Computed values

crystal & symmetry & case & functional & remark & result \\
\hline
FeLi$_2$O$_3$ & C2/m, No. 12 & - & r²SCAN+U & - & formation energy -1.9 eV/atom \\
Pt3GaSi5 & Pmn21 & - & r2SCAN & - & formation energy -0.4 eV/atom \\
Ni$_7$Sr$_{14}$O$_{27}$ & Immm, No. 71 & - & r2SCAN & the magnetic order is undecided & largest atomic moment 0.74 μB; magnetisation 0.06 T; size of the spin polarisation at Fermi level 58 %; lead of parallel spins over the best other order 0.0 meV per magnetic atom \\
CaLuTiO4F & Pnma & - & HSE06 & - & formation energy -3.5 eV/atom \\
MoCoTeO$_6$ & P2$_1$2$_1$2, No. 18 & scheme: MBD-FI, parts: layers & HSE06+TS (on r²SCAN+U+rVV10's structures) & - & exfoliation energy in HSE06+TS 32.9 meV/Å² \\
PdBa$_2$H$_4$ (101) & Pnma, No. 62 & - & r²SCAN+rVV10 & - & ionization energy 3.0 eV \\
W$_4$Mg$_3$Se$_4$S$_4$Cl$_6$ & P-3, No. 147 & - & r²SCAN+rVV10 & - & formation energy -1.4 eV/atom \\
AlSc$_7$ & P-3m1, No. 164 & element: Al & r2SCAN & - & surface energy of the lowest termination of the easiest face 1.20 J/m²; work function of the lowest termination of the easiest face 3.74 eV; share of Al in the easiest face as seen from above 24 % \\
Mo$_3$MgC$_3$ & Pm-3m, No. 221 & - & r2SCAN & - & bulk modulus 274 GPa \\
W$_{13}$Ta$_3$Rb$_3$S$_{32}$ & P-6, No. 174 & - & HSE06 & - & calculated band gap with spin-orbit coupling 1.93 eV \\
Al$_3$KO$_5$ (211) & P2$_1$2$_1$2$_1$, No. 19 & - & r2SCAN & may be polar & surface energy 1.2 J/m2 \\
Ti$_{15}$Sr$_{16}$PoO$_{48}$ & P-1, No. 2 & - & HSE06 & - & net magnetic moment 0.0 μB/atom \\
Al$_4$MgGeN$_6$ & Pmn2$_1$, No. 31 & - & r2SCAN & - & density 3.70 g/cm³; energy above competing phases 11 meV/atom; cohesive energy 5.38 eV/atom \\
ErNb$_4$Se$_8$ & P$\bar{6}$m2, No. 187 & - & r²SCAN+rVV10 & - & density 6.52 g/cm³; energy above competing phases 15 meV/atom; states at Fermi level 0.37 per eV per atom \\
Zn$_6$As$_3$Br$_2$Cl (103) & I2$_1$2$_1$2$_1$, No. 24 & - & r²SCAN+rVV10 & - & surface energy 0.4 J/m2 \\
InKO$_2$ & R-3m, No. 166 & - & DD-r²SCANH with spin-orbit coupling & - & calculated band gap 5.1 eV \\
PdHf$_2$N & P4/nmm, No. 129 & - & r2SCAN & - & formation energy -1.2 eV/atom \\
Ti$_6$ThCeO$_{16}$ & Cm, No. 8 & - & r²SCAN, of the electrons alone, at long wavelengths & - & birefringence 0.188; refractive index 2.408 \\
Fe$_2$Bi$_2$Ca$_3$O$_9$ & Cmc2$_1$, No. 36 & - & r2SCAN & - & calculated least direct gap 0.99 eV \\
Cu$_{10}$CoSi & I4/mmm, No. 139 & - & r2SCAN & - & density 8.67 g/cm³; energy above competing phases 61 meV/atom; cohesive energy 4.05 eV/atom; states at Fermi level 0.31 per eV per atom \\
RuCaLi$_2$Si & P4/nmm, No. 129 & - & r2SCAN & - & bulk modulus 36 GPa \\
PdCd$_7$Cl$_{12}$F$_6$ & P312, No. 149 & - & HSE06+D3 & - & calculated band gap with spin-orbit coupling 2.95 eV; density 4.42 g/cm³; energy above competing phases 9 meV/atom \\
Al2GeTe2 & P21/m & - & HSE06 & - & calculated least direct gap 2.18 eV; calculated band gap with spin-orbit coupling 1.99 eV \\
WKTe$_2$ & P-1, No. 2 & - & r²SCAN+rVV10 & - & net magnetic moment 0.0 μB/atom \\
ordered Sr$_{0.25}$Ca$_{0.75}$Lu$_2$O$_4$ & Pm, No. 6 & - & r2SCAN & - & volume 13 Å³/atom \\
orthorhombic YFO & Pnma, No. 62 & - & PBEsol, with faces that a learned potential relaxed and DFT didn't & - & formation energy of a 5 nm particle, from slabs that a learned potential relaxed and DFT didn't -2.352 eV per atom \\
CaPd3Ti4O12 & Im-3 & - & HSE06 & - & net magnetic moment 0.0 μB/atom \\
GaGeSe & R-3m, No. 166 & - & HSE06+D3 & - & formation energy -0.4 eV/atom \\
Mg$_{15}$CaGe$_{16}$AsN$_{31}$ & P1, No. 1 & - & r2SCAN & - & formation energy -0.7 eV/atom \\
Zn$_2$Ni$_9$Fe$_3$P$_7$ & P-6, No. 174 & - & r2SCAN & - & density 7.11 g/cm³; energy above competing phases 83 meV/atom; cohesive energy 4.31 eV/atom; states at Fermi level 0.47 per eV per atom \\
In$_2$SrGeN$_4$ & I-42m, No. 121 & - & r²SCAN+rVV10 & - & bulk modulus 117 GPa \\
Ga$_2$MgGeO$_6$ & R3, No. 146 & - & r2SCAN & - & shear modulus 106 GPa; Young's modulus 272 GPa \\